DFT-r2SCAN gives Ag6ZnAl5 intermetallic [C2/m] a small-sphere absorption in water over the 400–700 nm range of 11 μm²/μm³ and a small-sphere absorption in water over the 700–1350 nm range of 3.1 μm²/μm³.